SevenNet-0 (machine-learned potential) predicts that SnAuPd₄ in C2/m, #12 (uniaxial strain ε = -0.75% along [001]) has an average volume per atom of 16.7 Å³ per atom.

PBEsol gives Nb2AsP in Pc an average volume per atom of 16.4 Å³ per atom.